{"formula": "Al2O3–largely disordered NbTl interface", "xc": "r²SCAN", "remark": "a learned potential made the glass", "work function of the separated electrode [eV]": 3.840, "ideal work of separation with unrelaxed surfaces [J/m2]": 0.949}
{"formula": "crystalline Cr3Au on amorphous ZrO2", "xc": "r²SCAN", "remark": "a learned potential made the glass", "work function of the separated electrode [eV]": 4.148, "ideal work of separation with unrelaxed surfaces [J/m2]": 2.695}
{"formula": "ZrO2–largely disordered RuY interface, with 4.5 O/nm² at the interface", "xc": "r²SCAN", "remark": "a learned potential made the glass", "work function of the separated electrode [eV]": 3.332}
{"formula": "crystalline TiZrN2 on amorphous Al2O3 with 7 O/nm² between them", "xc": "r²SCAN", "remark": "a learned potential made the glass", "work function of the separated electrode [eV]": 4.877}
{"formula": "Al3Co on amorphous ZrO2", "xc": "r²SCAN", "remark": "a learned potential made the glass", "work function of the separated electrode [eV]": 4.117, "ideal work of separation with unrelaxed surfaces [J/m2]": 1.937}
{"formula": "Sb3Co on amorphous HfO2", "xc": "r²SCAN", "remark": "a learned potential made the glass", "work function of the separated electrode [eV]": 4.479, "ideal work of separation with unrelaxed surfaces [J/m2]": 0.267}
{"formula": "crystalline TaN on amorphous HfSiO4 with 2 O/nm² between them", "xc": "r²SCAN", "remark": "a learned potential made the glass", "work function of the separated electrode [eV]": 5.682, "ideal work of separation with unrelaxed surfaces [J/m2]": 1.426}
{"formula": "HfO2–crystalline W3TaN4 interface, with 7 O/nm² at the interface", "xc": "r²SCAN", "remark": "a learned potential made the glass", "work function of the separated electrode [eV]": 6.411}
{"formula": "crystalline Hf3WN4 on amorphous HfO2", "xc": "r²SCAN", "remark": "a learned potential made the glass", "work function of the separated electrode [eV]": 4.380, "ideal work of separation with unrelaxed surfaces [J/m2]": 1.335}
{"formula": "Al2O3–largely disordered Ba3Ta interface", "xc": "r²SCAN", "remark": "a learned potential made the glass", "work function of the separated electrode [eV]": 2.383, "ideal work of separation with unrelaxed surfaces [J/m2]": 2.670}
{"formula": "ZrO2–AuTa interface", "xc": "r²SCAN", "remark": "a learned potential made the glass", "work function of the separated electrode [eV]": 4.291, "ideal work of separation with unrelaxed surfaces [J/m2]": 1.823}
{"formula": "ZrO2–largely disordered BaW interface, with 7 O/nm² at the interface", "xc": "r²SCAN", "remark": "a learned potential made the glass", "work function of the separated electrode [eV]": 2.594}